r2SCAN+rVV10 run on hydroxylated α-Al2O3(0001) surface (15.3 bridging OH nm⁻²), reaction O-SiMe2(NMe2)* + H2O → O-SiMe2(OH)* + HNMe2 (co-reactant's ligand exchange; following O-H* + SiMe2(NMe2)2 → O-SiMe2(NMe2)* + HNMe2; the grafted Si is bonded to one O of the surface), in-plane supercell area 1.37 nm² (remark: not checked against measurements) finished: adsorption energy before reaction (negative if bound) = -0.67 eV, reaction energy (from the separated reactants to the separated products) = -0.39 eV, reaction energy (from the separated reactants to the separated products, at the best site found) = -0.56 eV, reaction energy (from the separated reactants to the adsorbed products, before desorption) = -0.94 eV, desorption energy of the gaseous product = 0.55 eV